Simulation summary

Calculations on MgHfO3 (R-3) with evGW0@r2SCAN yield a computed band gap of 7.61 eV.
With HSEsol, we obtain for the (100) surface of NaCoF3 (Pnma) (8.4 Å film) (remark: not the ground state) a magnetic moment of 0.60 μB per atom.
Calculations on the (101) surface of MgGa2Te4 (I-42m) (16.1 Å film) with HSE06 hybrid DFT yield an electron affinity of 4.14 eV.
With r2SCAN meta-GGA, we obtain for Ce<sub>4</sub>B<sub>3</sub>C<sub>5</sub> (#25) a volume of 13.3 Å³ per atom.
Calculations on the (001) face of Co<sub>2</sub>PtNi<sub>8</sub> (#12) (16.1 Å thick layer) with r2SCAN meta-GGA yield a mean distance to the nearest neighbour of 2.422 Å, a distance between the film's outermost nuclei of 15.59 Å and a shortest distance between two atoms of 2.374 Å.
With HISS, we obtain for the (110) face of HfV<sub>2</sub>O<sub>6</sub> (#12) (9.7 Å thick layer) an electron affinity of 3.61 eV.
With HISS, we obtain for the (010) face of Mg<sub>2</sub>Rh (#63) (13.6 Å thick layer) a work function of 3.65 eV.
With GGA-PBEsol, we obtain for the (10-10) face of Mg<sub>3</sub>Y<sub>3</sub>Zn<sub>2</sub>Al (#189) (13.1 Å thick layer) a density of states within about 0.2 eV of the Fermi level of 0.887 states/eV per atom.
Calculations on the (11-20) surface of InGaAlAs3 (P3m1) (10.3 Å film) with DFT-LDA (remark: doubtful: it includes the strain energy of another functional's geometry) yield a surface energy of 0.73 J/m².
With HSE06 hybrid DFT, we obtain for a neutral iridium-site vacancy in TaRu<sub>3</sub>IrCo<sub>3</sub> (#115) (supercell size: 32 atoms, reference: pure elements) (remark: doubtful: it includes the strain energy of another functional's geometry) a formation energy of 3.07 eV.
Calculations on a (10-10) film of GdPdSb (about 8 Å thick, with Ni for the outermost Pd) with HSE03 yield a largest spin moment on one atom of 7.133 μB.
Calculations on a neutral iron-site vacancy in V<sub>6</sub>MoFe (#200) (supercell size: 32 atoms, reference: pure elements) with HSE06 hybrid DFT (remark: doubtful: it includes the strain energy of another functional's geometry) yield a formation energy of 2.16 eV.
Calculations on a neutral Al interstitial in HfCrAlC (P-6m2) (32-atom cell, from the pure elements) with mBEEF (remark: doubtful: it includes the strain energy of another functional's geometry) yield a formation energy of 1.03 eV.
With HSE06 hybrid DFT, we obtain for V<sub>4</sub>In<sub>2</sub>CN (#164) a density of states within about 0.4 eV of the Fermi level of 0.522 states/eV per atom.
Calculations on a platinum dopant on a silver site in Sc<sub>2</sub>AgAl<sub>2</sub> (#127) (site fraction 1/6) with r2SCAN+SOC (remark: doubtful: it includes the strain energy of another functional's geometry) yield a substitution energy of -2.05 eV.
Calculations on the (100) surface of Sr3SiO (Pnma) (3.5 Å film) with GGA-PBEsol yield an ionization energy of 2.47 eV.
With r2SCAN meta-GGA, we obtain for SrAcO<sub>2</sub>I (#107) a shear modulus (Hill average) of 17.48 GPa, a Young's modulus (Hill average) of 45.05 GPa, an elastic constant C11 of 92.85 GPa, an elastic constant C12 of 25.61 GPa, an elastic constant C13 of 16.75 GPa and an elastic constant C33 of 42.01 GPa.
With GGA-PBEsol, we obtain for the (110) face of Pd<sub>2</sub>InGa (#123) (4.3 Å thick layer) a surface energy of 1.05 J/m².
Calculations on SrCaRhAgN (#47) with r2SCAN meta-GGA yield a transverse speed of sound in a polycrystal of 2.581 km/s and an elastic Debye temperature of 311.9 K.
With r2SCAN meta-GGA, we obtain for an antimony dopant on a tellurium site in a sheet of Ti<sub>2</sub>TeSe<sub>6</sub> (site fraction 1/5) a work function of 5.62 eV.
With HSE03, we obtain for a nickel dopant on a germanium site (site 2 of 2) in CrSi2-type tantalum digermanide (dopant: Ni, 5.56%) a density of states within about 0.4 eV of the Fermi level of 0.275 states/eV per atom.
Calculations on La3IrO7 (Cmcm) with r2SCAN+rVV10 (remark: doubtful: it includes the strain energy of another functional's geometry) yield a formation energy of -2.91 eV per atom.
Calculations on a neutral Hf vacancy (next to 12 Al, 1 Hf and 3 W) in Hf3WAl8 (Cm) (36-atom cell) with HSE06 hybrid DFT yield a density of states within about 0.4 eV of the Fermi level of 0.281 states/eV per atom.
With vdW-DF2, we obtain for Zr<sub>2</sub>TaSe<sub>6</sub> (#148) a volume of 27.3 Å³ per atom.